* La2Mn12P7 (P-6): DFT-r2SCAN P 3p electron count per atom (filled states) 4.0, band center ε_3p − E_F of occupied P states -4.59 eV
* GaRh₆Sc₅ (Immm): DFT-r2SCAN unscreened free-electron (Drude) plasma energy 3.23 eV, smallest eigenvalue of the unscreened plasma frequency tensor 3.03 eV, lowest bulk plasmon energy 12.21 eV, Q_LSP (−ε′/ε″) at 633 nm 0.33, solar energy absorption of an opaque layer 43 %, VLT (10 nm film) 40 %
* IrPTe (P2₁/c): DFT-r2SCAN C46 -25.9 GPa
* Au₄Mg₄Sc₃ (Immm): DFT-r2SCAN C11 109 GPa, C12 62.7 GPa, C13 67.6 GPa, C22 121 GPa, C23 64.4 GPa, C33 118 GPa
* Co₃CrTa₂ (R3̄m): DFT-r2SCAN Cr–Co nearest-neighbor distance 2.40 angstrom, Ta–Co nearest-neighbor distance 2.81 angstrom
* ZnPtTeO6 (P42nm): DFT-r2SCAN m_h* (ab plane) 5.2 m_e, c-axis hole effective mass 4.8 m_e
* PuPaCa₂O₈ (Cmmm): DFT-r2SCAN E_hull 68 meV atom⁻¹, cohesive energy (E_coh) 6.21 eV per atom, volumetric mass density 6.37 g/cc, formation enthalpy with spin-orbit coupling -3.224 eV per atom
* WTi₃ (P2₁/m): DFT-r2SCAN Drude plasma energy ħΩ_p 3.90 eV, RMS Fermi velocity 2.61 ×10⁵ m/s, resistivity–mean free path product (ρλ) 9.13 ×10⁻¹⁶ Ω m², minimum plasma frequency 2.93 eV, ħω_p (max) 5.03 eV, ρ × λ (best axis) 5.50 ×10⁻¹⁶ Ω m²
* WRbCsSe₄ (P2₁/m): r2SCAN+rVV10 W–Se nearest-neighbor distance 2.31 angstrom, Rb–Se nearest-neighbor distance 3.41 angstrom, Cs–Se nearest-neighbor distance 3.68 angstrom
* Sc₃As₂Te (P6₃/mmc): DFT-r2SCAN compression modulus 84 GPa
* Sn₃Ni₂La₃ (Cmcm): DFT-r2SCAN Drude plasma energy ħΩ_p 2.29 eV, RMS Fermi velocity 3.55 ×10⁵ m/s, resistivity–mean free path product (ρλ) 35.2 ×10⁻¹⁶ Ω m², minimum plasma frequency 1.89 eV, ħω_p (max) 2.74 eV, ρ × λ (best axis) 25.4 ×10⁻¹⁶ Ω m²
* Ga₃ZnTi₂ (Cmmm): DFT-r2SCAN R at λ = 450 nm 50 %, R at λ = 550 nm 49 %, R at λ = 633 nm 50 %, R at λ = 650 nm 50 %
* Mg2RhZn (Cmcm): DFT-r2SCAN width of the hyperbolic region 0.00 eV, average interband contribution to Im(ε) in the 800–2500 nm range 30
* NpSr₂K₂O₆ (C2/m): r2SCAN+U mean atoms-in-molecules (AIM) basin volume for K 21.1 Å3, mean atoms-in-molecules (AIM) basin volume for Sr 17.6 Å3, mean atoms-in-molecules (AIM) basin volume for Np 14.3 Å3, mean atoms-in-molecules (AIM) basin volume for O 17.9 Å3
* Cr₂MoV₈ (C2/m): DFT-r2SCAN mean atoms-in-molecules (AIM) basin volume for V 12.3 Å3, mean atoms-in-molecules (AIM) basin volume for Mo 18.5 Å3, mean atoms-in-molecules (AIM) basin volume for Cr 14.0 Å3
* FeTi₆Te₂ (P6̄2m): DFT-r2SCAN average interband contribution to Im(ε) in the 800–2500 nm range 37